SnCuSb (space group F-43m) by SevenNet-0 (machine-learned potential) -> cell volume per atom 23.6 Å³/atom